First-principles data

TiTaP3O12 (space group R3c) was studied in r2SCAN meta-GGA (remark: signs depend on the cell's orientation), where its piezoelectric strain coefficient d15 equals 0.2 pC/N, its piezoelectric strain coefficient d22 equals 0.2 pC/N, its piezoelectric strain coefficient d31 equals 0.2 pC/N and its piezoelectric strain coefficient d33 equals -1.4 pC/N.
Within PBEsol with spin–orbit coupling, Sc8Te (space group P-62m) is found to have an electron-phonon coupling parameter λ_ep of 0.34, a partial λ of the lowest three phonon branches relative to λ_tot of 25 %, a superconducting transition temperature of 0.00 K, an anisotropic superconducting transition temperature of 0.11 K, a γ (with electron-phonon mass enhancement) of 31 mJ/(K² mol of formula units) and a D(E_F) including both spins of 1.10 per eV per atom.